Calculated properties

ZnTiN2 (Pna21), (010) surface, ending in ZnTiN2 over ZnTiN2, pattern: 1 of 2 that end so
functional: r²SCAN
empty surface states below conduction bottom: 0.39 eV
tensile surface stress averaged over directions: 0.4 N/m